Simulation summary

Crystal  Case  Functional  Remark  Result
Al(CH3CH(CH2)CH3)3Cl on Al/Ir-terminated IrAl(110)  -  RPBE//rev-vdW-DF2  the same calculation in rev-vdW-DF2 missed its lab check; a bond is so stretched that an adsorbate may be little more than its pieces  formation energy (against Al(s), CH4(g), HCl(g) and H2(g)) 9.44 eV
hydrogen interstitial close to the amorphous HfO2/amorphous SiO2 interface  2.1 Å into the amorphous SiO2 from interface 1, bonded to 1 O at charge +1, bonded to 1 Hf + 1 Si at charge -1, Fermi level at the VBM of amorphous HfO2, against H2 molecules  HISS  one site in one model; not converged with the cell's size; its depth differs with its charge; not checked against measurements  formation energy (charge -1) 4.99 eV
Co(CH2CHCH2) on Co/Si-terminated CoSi(100) with 15.4 preadsorbed Si atoms per nm²  1.17 nm² cell  rev-vdW-DF2  this method missed its lab check on clean surfaces; the surface itself rearranges; the layer rearranges into a higher form than its reference, and a lower one may exist  formation energy (against Co(s), CH4(g) and H2(g)) 1.53 eV; change in adsorption energy from the clean surface (positive if weaker) -0.84 eV
amorphous indium zinc oxide (In:Zn = 5:1 in atomic ratio) with interstitial fluorine  at a site where it rests at charge -1 as a fluoride ion, with F bonded to In at 2.16 Å, In at 2.20 Å, Fermi level at the conduction band minimum, against ½F2  HISS  a learned potential made the glass; not checked against measurements; one site in one model  formation energy (charge -1) -3.61 eV
Mo(CH2CHCH2)Cp(CO) adsorbed on Mo(321)  -  r2SCAN+rVV10//rev-vdW-DF2  the same calculation in rev-vdW-DF2 missed its lab check  formation energy (against Mo(s), CH4(g), H2O(g) and H2(g)) 6.20 eV
Al(CH3)2BrCl adsorbed on Al-terminated γ-TiAl(110)  -  rev-vdW-DF2  this method missed its lab check  formation energy (against Al(s), HBr(g), CH4(g), HCl(g) and H2(g)) -2.49 eV
Ti(CH3CH(CH3)O)(CH3C(CH3)O) adsorbed on Si-terminated C54-TiSi2(111)  -  r2SCAN+rVV10//rev-vdW-DF2  the same calculation in rev-vdW-DF2 missed its lab check  formation energy (against Ti(s), CH4(g), H2O(g) and H2(g)) 1.81 eV
RuH2(PF3)3 adsorbed on Al-terminated RuAl(100)  -  optB88-vdW//rev-vdW-DF2  the same calculation in rev-vdW-DF2 missed its lab check  formation energy (against Ru(s), HF(g), PH3(g) and H2(g)) -8.08 eV
Ru(PF2)2 adsorbed on the Ru(0001) surface  -  RPBE//rev-vdW-DF2  the same calculation in rev-vdW-DF2 missed its lab check  formation energy (against Ru(s), HF(g), PH3(g) and H2(g)) -2.91 eV
amorphous indium gallium oxide (In:Ga = 3:1 in atomic ratio) with interstitial fluorine  at a site where it rests at charge -1 as a fluoride ion, with F bonded to In at 2.25 Å, In at 2.36 Å, In at 2.37 Å, Fermi level at the conduction band minimum, against ½F2  HISS  a learned potential made the glass; not checked against measurements; one site in one model  formation energy (charge -1) -3.43 eV
one added water molecule (whole or as two hydroxyls) in amorphous In-Zn oxide (In:Zn = 1:1)  at a site beside a void where it rests at charge 0 as two hydroxyls, with O bonded to Zn at 1.96 Å, In at 2.11 Å, and O bonded to In at 2.22 Å, In at 2.23 Å, In at 2.55 Å, Fermi level at the conduction band minimum, against water vapour  DD-PBE0  a learned potential made the glass; not checked against measurements, and a related check on crystals missed; without dispersion; one site in one model  formation energy (charge 0) -0.98 eV
cyclo[CH(SiH2)CHCHCHCH] adsorbate on the Ru/Si-terminated (110) facet of RuSi (CsCl type)  -  optB88-vdW//rev-vdW-DF2  the same calculation in rev-vdW-DF2 missed its lab check  formation energy (against SiH4(g), CH4(g) and H2(g)) 3.97 eV
interstitial O in amorphous In-Ga-Zn oxide (In:Ga:Zn = 10:1:1)  at a site where it rests at charge 0 as a peroxide ion, with O bonded to Zn at 2.10 Å, In at 2.28 Å, and O bonded to In at 2.18 Å, In at 2.19 Å, In at 2.37 Å, Fermi level at the conduction band minimum, against ½O2  DD-PBE0  a learned potential made the glass; not checked against measurements, and a related check on crystals missed; one site in one model; includes a lasting rearrangement of the glass  formation energy (charge -2) -0.46 eV
N occupying the oxygen site in amorphous 1:3:2 In-Ga-Zn oxide  at an O site originally bonded to Ga at 1.82 Å, Zn at 1.99 Å, Zn at 2.00 Å, Zn at 2.02 Å, Fermi level at the conduction band minimum, against ½N2 and ½O2  r2SCAN  a learned potential made the glass; not checked against measurements, and a related check on crystals missed; one site in one model  formation energy (charge +1) 5.85 eV; formation energy (charge -1) 3.84 eV
CH3CHCH3 on a tetragonal MoSi2(110) surface terminated by both Mo and Si atoms  -  rev-vdW-DF2  this method missed its lab check  formation energy (against CH4(g) and H2(g)) 1.51 eV
SiF3 adsorbed on the Ir(111) surface  -  r2SCAN+rVV10//rev-vdW-DF2  the same calculation in rev-vdW-DF2 missed its lab check  formation energy (against HF(g), SiH4(g) and H2(g)) -5.64 eV